Computed values

With PBE0-D3(BJ)//ωB97X-D3(BJ), we obtain for the gas-phase dissociative electron attachment e⁻ + PdBr2 → PdBr + Br⁻ (remark: not checked against measurements) an Eth (thermochemical, 0 K) of -1.41 eV. With r2SCAN+rVV10, we obtain for the reaction Si-H* + SiMe3(NMe2) → Si-SiMe3* + HNMe2 (ligand exchange on a hydrogen-ended surface) on Si(100)-(2×1)-H with singly H-terminated dimer atoms (A = 1.18 nm² per surface cell) a d(H–N) at the TS (bond formed) of 1.02 Å, a TS distance between the two Si atoms that become bonded of 2.80 Å, a transition-state interatomic distance of the Si–H bond broken in the reaction of 2.42 Å, a transition-state interatomic distance of the Si–N bond broken in the reaction of 2.07 Å and a νi(TS), lower bound of 72 1/cm. Calculations on a Zn atom (bonded to 5 O; 3.86 Å from the defect) at an O vacancy holding one H (charge +1; as H on metal; the missing O was bonded to 2 In and 2 Zn; nearest metals Zn at 1.8 Å, Zn at 1.8 Å, In at 2.6 Å, In at 2.7 Å and Ga at 2.8 Å) in a-InGaZnO4 (cooling rate 270 K/ps) with r2SCAN (remark: such values missed their lab check; a learned potential made the glass) yield a QCC C_Q for Zn-67 of -17.7 MHz and an asymmetry ηQ of the quadrupole coupling tensor of 0.89. With r2SCAN, we obtain for an O atom (bonded to 1 In, 2 Ga and 1 Zn; 2.37 Å from the defect) at interstitial H (charge -1; as a hydroxyl; nearest metals Ga at 2.4 Å, Zn at 2.5 Å, Ga at 2.8 Å, Ga at 2.9 Å and In at 3.0 Å) in amorphous In-Ga-Zn oxide (In:Ga:Zn = 4:2:3) (remark: such values missed their lab check; a learned potential made the glass; it may ionize in a larger cell; metals trap two of the electrons, and in HSE06 such forms are almost never as stable as charge +1; includes a lasting rearrangement of the glass) an oxygen-17 quadrupolar coupling C_Q of -3.46 MHz and an asymmetry ηQ of the quadrupole coupling tensor of 0.81. With r2SCAN, we obtain for a free-standing (111) nanofilm (thickness 1.82 nm) of AlIr (space group No. 221) (21-layer slab, Al-terminated on both sides) a relaxed d_1,2 (top layer = 1) of 0.872 Å, a relaxed d_2,3 (top layer = 1) of 0.587 Å and a relaxed d_3,4 (top layer = 1) of 1.150 Å. With HSE06 + one-dimensional multiphonon theory, we obtain for Si_N–V_N in beta-Si3N4 (space group No. 176) (first N site 3-coordinate by Si, mean 1.74 Å, second N site 3-coordinate by Si, mean 1.74 Å, spin-only moments 1 μB (charge -1) and 0 μB (charge -2)) (remark: one charge is never the lowest (negative U); depends on where the coupling is taken; such values missed their lab check badly, and real capture can be far faster) an electron capture cross section by direct multiphonon emission at 300 K for the defect in charge state -1 of 8.1e-23 cm², an electron capture cross section by direct multiphonon emission at 150 K for the defect in charge state -1 of 5.3e-24 cm², an electron capture cross section by direct multiphonon emission at 450 K for the defect in charge state -1 of 5.2e-22 cm², a nonradiative electron capture coefficient at 300 K, direct multiphonon emission, for a center initially in charge state -1 of 1.1e-15 cm³/s and an activation energy of the electron capture cross-section near 300 K, charge state -1 of 0.11 eV. With detailed balance with unit sticking on optB88-vdW//rev-vdW-DF2, we obtain for ZnCl2 adsorbed on Ni(111) (remark: the same calculation in rev-vdW-DF2 missed its lab check on binding energies; some starts fell apart, so it may be short-lived) a log10 k_des (s⁻¹) at 200 °C of -2.7, a log10 k_des (s⁻¹) at 300 °C of 0.4 and a log10 k_des (s⁻¹) at 400 °C of 2.6. Calculations on GaN (P63mc) at a doping level of 1.2×10²¹ cm⁻³ (2.78% substitution of N by Se) (periodic neutral impurities, r2SCAN lattice of the undoped host, spin-orbit coupling neglected) with HSE06 on r2SCAN geometries (remark: this method missed its lab check) yield a c-axis electron conductivity mass of the pristine host under equivalent rigid-band n-type doping of 0.413 m_0 and an in-plane (⊥ c) electron optical mass for the rigid-band host at equal carrier concentration of 0.465 m_0. With B3LYP-D4/C-PCM, we obtain for the aqueous cleavage of the Sn-N bond of Sn(OH)3-NHSn(OH)3 (a cluster model of the oxidised surface of a nitride of Sn) by HF2⁻ (3 further explicit waters, etchant at 1 mol/L, a path on which the metal first binds the new group) (remark: this method missed its lab check; the metal has fewer neighbors than in many solids, so may react far more easily than its film; the metal may hold too few waters; ωB97M-V's barriers on metals are below measured ones; forms with a further bridge, which can be much lower, were left out) a Gibbs free energy increase at 25 °C between the two points that define the ωB97M-V barrier of 52.6 kJ/mol. Calculations on La-substituted m-phase Hf0.5Zr0.5O2 (P21/c) with a La cation fraction of 18.8% and a compensating O-vacancy fraction of 4.69% (unstressed, disorder represented by a single Hf13Zr13La6O61 quasirandom cell) with PBEsol (remark: the monoclinic phase is strongly distorted) yield a tr(ε^S)/3 (static, relative) of 20.9, an ε_min^S (static, smallest principal value) of 18.2, a middle principal static relative permittivity at fixed strain of 21.2 and a highest principal static relative permittivity at constant strain of 23.4. With detailed balance with unit sticking on r2SCAN+rVV10//rev-vdW-DF2, we obtain for cyclo[CH(SiI3)CHCHCHCH] adsorbed on Ni/Si-terminated NiSi(010) (axes b < a < c) (remark: the same calculation in rev-vdW-DF2 missed its lab check on binding energies) a log10 k_des (s⁻¹) at 200 °C of -11.0, a log10 k_des (s⁻¹) at 300 °C of -5.5 and a log10 k_des (s⁻¹) at 400 °C of -1.7. With ωB97M-V//ωB97X-D3(BJ), we obtain for the gas-phase dissociation Al(nBu)Cl2 → AlCl2 + nBu (remark: not checked against measurements) a ΔE_diss(0 K) of 3.53 eV. Calculations on a Ga atom (neighbours O at 1.82, 1.84, 1.88 and 1.89 Å; nearest metal Zn at 3.06 Å; 4.66 Å from the defect) at an O vacancy (charge +1; the missing O was bonded to 2 Ga and 2 Zn; nearest metals Ga at 1.8 Å, Ga at 2.0 Å, Zn at 2.5 Å, Zn at 2.5 Å and Zn at 2.8 Å) in amorphous Ga-Zn oxide (Ga:Zn = 2:1) with LAK on r2SCAN geometries (remark: not checked against measurements; a learned potential made the glass; the isotropic part lacks core polarization; this form is never the stable one in HSE06) yield an A_iso(⁶⁹Ga) of 28.4 MHz, a principal hyperfine parameter Aii(⁶⁹Ga), smallest by absolute value of 27.5 MHz, a gallium-69 principal hyperfine parameter A of intermediate magnitude of 27.6 MHz and a largest-magnitude principal value of the ⁶⁹Ga hyperfine tensor of 30.2 MHz. With PBE0-D3(BJ)//ωB97X-D3(BJ), we obtain for the gas-phase dissociative electron attachment e⁻ + HfCpMe → HfCp⁻ + CH3 (remark: not checked against measurements) an Eth (thermochemical, 0 K) of 2.58 eV. Calculations on one Br dopant at a first-layer Mo lattice site of the Mo(110) slab (off-site relaxation of Br) with BEEF-vdW on rescaled rev-vdW-DF2 geometries (remark: the same calculation in rev-vdW-DF2 missed its lab check on pure metals) yield a formation energy of substitutional Br on the Mo site relative to HBr(g) − 1/2 H2(g) and Mo(s) of -1.16 eV and a segregation energy relative to the equivalent site 4.4 Å below the surface (negative if this site is favored) of -4.92 eV. Calculations on t-Hf0.5Zr0.5O2 (space group P42/nmc) with 3.12% Ge on cation sites and 3.12% uncompensated V_O per O site (unstressed, disorder represented by a single Zr16Hf15GeO62 quasirandom cell) with r2SCAN (remark: not checked against measurements; the tetragonal cell is distorted, and is tetragonal only on average) yield a shortest pseudocubic lattice parameter of 5.078 Å, an intermediate axis length of the pseudocubic unit cell of 5.081 Å and a max(apc, bpc, cpc) of 5.223 Å. Calculations on Ru_2/WC(0001)-W (clean surface, W-terminated) (lowest-energy structure found, unreacted with the surface) with RPBE (remark: the same calculation in r2SCAN+rVV10 missed its lab check) yield an Eb/n relative to isolated adatoms (positive = attractive) of 0.07 eV, a single-atom removal energy, referenced to an isolated adatom on the surface of 0.15 eV, an energy per atom relative to the bulk metal of 0.36 eV and a binding energy per atom relative to free atoms (positive = bound) of 5.61 eV. With a mean-field microkinetic model on optB88-vdW//rev-vdW-DF2 (worse than guessing on published processes), we obtain for thermal ALD of Mo3Si on Si-terminated Mo3Si(110) using MoO2Br2 and then SiH4 (doses: 10 Pa for 2 s then 100 Pa for 10 s, with 5 s purges) (remark: this model missed its lab check; some by-products' volatility is assumed; saturation is unsure, as dense layers rebuild the surface; no growth of Mo3Si, with solid SiO2 favoured; that may be false, as this functional puts deposition too far uphill) a net per-cycle Mo growth at 200 °C of 0.00 atoms/nm², a net per-cycle Si growth at 200 °C of 0.00 atoms/nm², a net per-cycle Mo growth at 300 °C of 0.00 atoms/nm², a net per-cycle Si growth at 300 °C of 0.00 atoms/nm², a net per-cycle Mo growth at 400 °C of 0.00 atoms/nm² and a net per-cycle Si growth at 400 °C of 0.00 atoms/nm². Calculations on an O vacancy with added 2 Cl near the interface of amorphous SiO2 on amorphous InGaZnO4 (0.8 Å into the amorphous InGaZnO4 from interface 1) with HSE06 (remark: one site in one model; includes a wider rearrangement of the stack; its depth differs with its charge; this method missed its lab check) yield an E(+2/0) − EV, with EV of amorphous InGaZnO4 of 1.17 eV. Calculations on the reaction AcOH(g) → CH2C(O)OH(g) + H(g) (parent molecule: acetic acid) with ωB97M-V//ωB97X-D3(BJ) (remark: not checked against measurements) yield a ΔE_diss(0 K) of 4.18 eV. Calculations on the ledge along [001] on the (110)-oriented surface of Cu (space group No. 225) (vicinal model: unreconstructed (430), single-height steps, terrace width = 8.8 Å) with RPBE on rescaled PBEsol geometries (remark: the same calculation in r2SCAN+rVV10 missed its lab check) yield a step energy per repeat unit along the edge of 115 meV and a formation energy per unit length of step edge of 31.3 meV/Å. With optB88-vdW//rev-vdW-DF2, we obtain for the reaction Co(acac)3(g) + AlH3(N(CH3)3)(g) → CoAl(s) + 11/2 C2H4(g) + HCN(g) + 6 CO(g) + 5 H2(g) (acac: acetylacetonate) (remark: this method missed its lab check, putting depositions too far uphill) a reaction energy (electronic) of 12.70 eV, a reaction free energy at 200 °C with each gas at 1 bar of -0.15 eV, a reaction free energy at 300 °C with each gas at 1 bar of -2.47 eV and a reaction free energy at 400 °C with each gas at 1 bar of -4.77 eV. Calculations on the Ir_Hf defect in monoclinic HfO2 (spin state with total moment 0 μB for defect charge -5 and 1 μB for defect charge -6, metastable form of the defect at charge -5) with r2SCAN (remark: the same atoms are lower as another defect; an unsure charge correction; one charge would lose its carrier to a band; from an extrapolated curve; such barriers missed their lab check, and real ones can be far lower) yield a ΔEb for e⁻ capture (Marcus), initial charge state -5 of 0.44 eV. With harmonic transition-state theory on rev-vdW-DF2, we obtain for the dissociation of adsorbed AlH3 into adsorbed AlH2 and H on Rh(111) (remark: this method missed its lab check on barriers) a log10 of the forward rate constant in s⁻¹ at 200 °C of 13.0, a log10 of the forward rate constant in s⁻¹ at 300 °C of 13.1, a log10 of the forward rate constant in s⁻¹ at 400 °C of 13.1 and a log10 of the reaction probability per gas-surface collision at 300 °C of 0.0.